Simulation summary

SiC (space group P6_3mc, hexagonal), F substituting for C at the Si-core basal-plane 90° Shockley partial, 4H polytype, Burgers vector 1/3⟨1-100⟩, line along ⟨11-20⟩, glide plane (0001), core structure: glide set, with the single-period reconstruction, one defect per 12.3 Å of line / HSE06 on r²SCAN geometries (remark: not checked against measurements) / most stable charge state (at the core, Fermi level at mid-gap): 1 e / most stable charge state (in the bulk, Fermi level at mid-gap): 1 e / transition level above the bulk valence band (+1/0, at the core): 2.18 eV / transition level above the bulk valence band (0/-1, at the core): 2.21 eV / transition level above the bulk valence band (+3/+1, in the bulk): 1.12 eV / transition level above the bulk valence band (+1/0, in the bulk): 2.88 eV
aluminum arsenide AlAs (space group F-43m, cubic), Si_Al at the As core of the 30° Shockley partial dislocation, Burgers vector 1/6⟨112⟩, line along ⟨110⟩, glide plane (111), core structure: glide set, with its core atoms paired along the line, one defect per 16.1 Å of line / HSE06 on r²SCAN geometries (remark: not checked against measurements) / most stable charge state (at the core, Fermi level at mid-gap): 1 e / most stable charge state (in the bulk, Fermi level at mid-gap): 1 e